Calculated properties

Formula, System, Functional, Remark, Result
gaseous WO2(NEtMe)2, name: bis(ethylmethylamido)dioxotungsten, binary-encounter-Bethe (BEB) theory on Hartree-Fock orbitals with an ωB97M-V threshold, not checked against measurements; Hartree-Fock's electronic state may differ from DFT's, "σ_ion (total, electron impact, 10 eV) 0.276 Å²; σ_ion (total, electron impact, 12 eV) 0.685 Å²; σ_ion (total, electron impact, 15 eV) 2.14 Å²; σ_ion (total, electron impact, 20 eV) 7.22 Å²; σ_ion (total, electron impact, 30 eV) 15.6 Å²; σ_ion (total, electron impact, 50 eV) 23.3 Å²"
gaseous TiS, name: titanium monosulfide, ωB97M-V//ωB97X-D3(BJ), not checked against measurements; spin-contaminated, adiabatic electron affinity 1.46 eV; anion vertical electron detachment energy (VEDE) 1.50 eV
a-SiC:H with 42 at.% H (modeled as Si40C44H60), "reaction Si-Si + H2 → Si-H + H-Si of one molecule with one Si-Si bond, at one 2.4 Å bond picked as typical, with the attacked Si bonded to 3 C and 1 Si, and the leaving Si to 1 H, 1 C and 2 Si at angles of 106°, 107° and 115° to the bond, in the product", r²SCAN+rVV10, the glass is a bond-switching model, Si(attacked)–Si(leaving) distance 3.34 Å; distance between the attacked Si and the attacking H of the molecule 1.49 Å; interatomic distance between the reacting molecule's attacking H and the migrating H 2.07 Å; Si···H distance (leaving atom to transferred atom) 1.48 Å
amorphous Ga2O3, "Ga atom (with a share of the trapped electrons; neighbours O at 1.94, 1.96, 2.00 and 2.28 Å; nearest metal Ga at 2.54 Å; 1.53 Å from the defect) at an O vacancy (charge 0; the missing O was bonded to 3 Ga; nearest metals Ga at 1.5 Å, Ga at 1.7 Å, Ga at 2.0 Å, Ga at 2.8 Å and Ga at 3.1 Å)", DFT (r2SCAN), a learned potential made the glass, "gain ΔNs in sphere-integrated s-state occupation, referenced to the same atom in the defect-free system 0.12"
gaseous Sb(OSiMe3)3, -, PBE0-D3(BJ), -, "permanent dipole moment 1.15 D; ε_HOMO -7.52 eV; computed frontier orbital energy gap 6.93 eV; zero-point correction 907.7 kJ mol⁻¹; standard absolute molar entropy, 298 K 765 J/(mol K); harmonic IR peak position of the most intense band 920 cm-1"
host O atom near the interface of a-Al2O3 on a-InGa3Zn2O8, "3.0 Å into the amorphous Al2O3 from interface 1, total charge +1, reaction: O-H → H on another O, sought towards the channel's middle", r²SCAN + harmonic transition-state theory, one path at one site in one model; only H's modes are counted; no tunnelling; not checked against measurements, "forward kinetic isotope effect, kH/kD, at 125 °C 4.0; forward kinetic isotope effect, kH/kD, at 400 °C 2.5; kinetic isotope effect on the reverse rate constant, kH/kD, at 125 °C 3.7; kinetic isotope effect on the reverse rate constant, kH/kD, at 400 °C 2.3"
low-density non-crystalline InGaZnO4 (mass density 5.53 g/cm³), "In atom (with a share of the trapped electrons; neighbours O at 2.09, 2.15, 2.22 and 2.28 Å; nearest metal In at 2.68 Å; 4.54 Å from the defect) at an O vacancy holding one H (charge -1; as H on metal; the missing O was bonded to 1 In, 1 Ga and 1 Zn; nearest metals Ga at 1.8 Å, Zn at 1.9 Å, In at 2.6 Å, Ga at 2.8 Å and Ga at 3.4 Å)", DFT (r2SCAN), "a learned potential made the glass; metals trap two of the electrons, and in HSE06 such forms are almost never as stable as charge +1", "gain ΔNs in sphere-integrated s-state occupation, referenced to the same atom in the defect-free system 0.12"
zircon (ZrSiO4), "niobium-for-silicon substitution (Nb_Si), in the growth that favours it most, with chemical potentials relative to the elements of -1.35 eV for Nb and -2.27 eV for Si", r²SCAN with HSE06 band edges, not converged with the cell's size; not checked against measurements, formation energy E_f of the defect with charge +1 for a Fermi level at the top of the valence band -2.15 eV; formation energy E_f of the defect with charge 0 for a Fermi level at the top of the valence band 2.67 eV; formation energy E_f of the defect with charge -1 for a Fermi level at the top of the valence band 8.29 eV; defect formation energy at mid-gap 1.08 eV
gas-phase electron-impact dissociative ionization YBr2(NH2) + e⁻ → NH2⁺ + YBr2 + 2e⁻, -, CCSD(T)//ωB97X-D3(BJ), not checked against measurements, 0 K thermochemical limit for the reaction 15.50 eV
"H-saturated Ge(100)-2×1 (two H per dimer, one on each Ge)", "band of the symmetric C-H stretch of CH3 bonded to N (6 modes per cell) at the reacting site after the step Ge-H* + Hf(NMe2)4 → Ge-Hf(NMe2)3* + HNMe2, 1.3 nm² cell", r²SCAN+rVV10, "not checked against measurements; this method's intensities are noisy on Si and Ge, and weak ones by twofold or more; the product may have lower forms", IR band intensity per simulation cell (electric field along the surface normal) 71 km/mol
reaction Ti(CH3C(CH2)CH3)(N(CH3)2)2Cl* → Ti(N(CH3)2)2Cl* + CH3C(CH2)CH3* on Al-terminated γ-TiAl(110), -, harmonic transition-state theory on optB88-vdW//rev-vdW-DF2, the same calculation in rev-vdW-DF2 missed its lab check on barriers; the program warned about an electronic state, log10 of the forward rate constant in s⁻¹ at 200 °C 8.2; log10 of the forward rate constant in s⁻¹ at 300 °C 9.3; log10 of the forward rate constant in s⁻¹ at 400 °C 10.0; log10 of the backward rate constant in site⁻¹ s⁻¹ at 300 °C and unit coverages 1.1
Al on Ta's site in amorphous Ta36Si14N50, mean over sites, DFT (r2SCAN), not checked against measurements; a learned potential made the glass; only 1 site gave a value, E_sub with μ_Al and μ_Ta set to the bulk elements -0.21 eV
gaseous tfac, name: the neutral radical of the trifluoroacetylacetonato ligand, ωB97M-V//ωB97X-D3(BJ), not checked against measurements, ionization energy without geometry relaxation 10.31 eV; adiabatic IP (cation undergoes rearrangement) 8.83 eV; electron affinity (vertical) 3.14 eV; anion vertical electron detachment energy (VEDE) 3.69 eV
ligand redistribution AlH(CH3)2(g) + SiH2I2(g) → Al(CH3)2I(g) + SiH3I(g), -, ωB97X-D3(BJ), -, "Al-I distance (new bond, first product) 2.47 Å; Mayer's bond order for the new aluminum-iodine bond in the first-listed product 1.13; Hirshfeld charge of Al in the first product 0.53 e; new Si–H bond length in the second product 1.48 Å; Mayer bond order (MBO) of the newly formed Si–H bond in the second product 0.95; Hirshfeld charge at the Si center of the second product 0.28 e"
F in place of one Ir atom 0.3 Å below the Al/Ir-terminated IrAl(110) surface, F relaxes off the site, rev-vdW-DF2, this method missed its lab check on pure metals, "substitution energy of F for Ir (F referenced to gas-phase HF minus ½ H2, Ir to solid Ir) -0.12 eV; energy of the impurity at this site relative to the same kind of site 4.4 Å deep (negative means more stable here) -2.77 eV"
the gas-phase dissociative electron attachment e⁻ + RuMeCl2 → RuCl2 + CH3⁻, -, PBE0-D3(BJ)//ωB97X-D3(BJ), not checked against measurements, 0 K thermochemical limit for the reaction 1.98 eV
SiH2(NHtBu)2 adsorbed on bare Ru(0001), "coverage 0.63 per nm², intact", r²SCAN+rVV10, "at best metastable, as a reacted form is lower in r2SCAN+rVV10", "surface preparation energy (distortion to the adsorption geometry) 0.06 eV; distortion energy of the adsorbate, E_dist,ads 0.15 eV; interaction energy of adsorbate and substrate frozen in their adsorbed geometries -1.29 eV; ΔEc,nl on adsorption (nonlocal dispersion term) -0.87 eV"
dissociative electron attachment to gas-phase Si(NH3) giving Si⁻ + NH3, -, CCSD(T)//ωB97X-D3(BJ), not checked against measurements, 0 K thermochemical limit for the reaction -0.49 eV
"ZnO(0001) (wurtzite, hydroxylated, bridging OH 5.6/nm²)", "band of the skeletal bend at Mo bonded to Cl and four O (mixed with the Zn-O stretch of OH bonded to Mo and Zn; the lower in wavenumber of 2 such; one mode per cell) at the reacting site after the step O-H* + MoO2Cl2 → O-MoO2Cl* + HCl, 1.1 nm² cell", r²SCAN+rVV10, not checked against measurements; the slab has an unscreened polarization field; the product may have lower forms, IR band intensity per simulation cell (electric field along the surface normal) 4.5 km/mol
"As-doped Ge (Fd-3m, 3.4×10²⁰ cm⁻³, 0.781 at.% substitutional As)", "periodic array of neutral dopants, at the undoped r2SCAN lattice, no spin-orbit coupling, conduction band edge taken at L", TASK on r²SCAN geometries, the same calculation in HSE06 missed its lab check; the band edge that is followed isn't the host's outermost in this method, computed bandgap shift of the undoped host with the same number of added electrons and a uniform compensating background -0.006 eV
bilayer van der Waals heterostructure of PtS2 on GaS in the antiparallel AbbA AcB configuration, "sites lettered from the bottom, anions in capitals, strained to a common lattice", optB86b-vdW, not checked against measurements, electrostatic potential difference (vacuum above minus vacuum below) -70.3 mV
the gas-phase dissociative ionization e⁻ + GeH2(thf) → GeH(thf)⁺ + H + 2 e⁻, thf: tetrahydrofuran, ωB97M-V//ωB97X-D3(BJ), not checked against measurements, 0 K thermochemical limit for the reaction 8.77 eV
monoclinic HfO2, "arsenic-for-oxygen substitution (As_O), on the O site with 3 Hf neighbours at a mean 2.08 Å, net spin 0 μB at charge +3 and 1 μB at charge +2, in a metastable form at charge +3", DD-r²SCAN, "it has rearranged away from the named sites; one charge is never the lowest (negative U); other motions may carry the capture; the host also self-traps holes; such barriers missed their lab check, and real ones can be far lower", Marcus activation energy for hole capture by the defect in charge state +2 0.25 eV
Hf0.5Zr0.5O2 in the tetragonal P42/nmc phase, "clamped to the polar phase's (001) plane at -1% biaxial strain, in its own lowest orientation, one quasi-random Hf16Zr16O64 cell", r²SCAN+rVV10, not checked against measurements, smallest of the three pseudocubic lattice parameters 4.989 Å; middle pseudocubic lattice parameter 5.084 Å; longest pseudocubic lattice parameter 5.198 Å